Calculated properties

According to r2SCAN+SOC, a neutral native La interstitial in La₃GeSe₂ in No. 71 (30-atom cell, from the pure elements) (remark: doubtful: it includes the strain energy of another functional's geometry) has an E_f of 4.0 eV.
According to HSE06, a neutral Pd vacancy defect (site 2 of 2) in PtPd₃Se₈ in No. 12 (36-atom cell, from the pure elements) (remark: doubtful: it includes the strain energy of another functional's geometry) has an E_f of 2.0 eV.
At the PBEsol level, a neutral Si vacancy (site 1 of 13) in Sn3Si13 in R3m (48-atom cell, Si-rich) (remark: doubtful: it relaxed to a cell whose proportions differ from the given one's by over 8%) shows an E_f of 1.0 eV.
According to PET-OMat-S (machine-learned potential), neutral antisite La on the Y sublattice (site 3 of 5) in LaY₁₄Zr in No. 123 (32-atom cell, from the pure elements) has an E_f of 0.0 eV.
According to SevenNet-l3i5 (machine-learned potential), a neutral Si vacancy defect in inverse perovskite Ba₃SiO (40-atom cell, from the pure elements) (remark: doubtful: it relaxed to a cell whose proportions differ from the given one's by over 8%) has an E_f of 0.2 eV.
According to PBEsol, neutral antisite Ru on the Al sublattice (site 1 of 3) in Ru₄FeAl₅ in No. 123 (40-atom cell, from the pure elements) (remark: doubtful) has an E_f of 2.1 eV.
At the r2SCAN+SOC level, a neutral C vacancy defect in Ta₄C₂SiGe in No. 187 (32-atom cell, from the pure elements) (remark: doubtful: it includes the strain energy of another functional's geometry) shows an E_f of 2.3 eV.
According to r2SCAN+rVV10+SOC, a neutral Sc vacancy defect in LaScNi₂Ga₂ in No. 164 (24-atom cell, from the pure elements) has an E_f of 3.0 eV.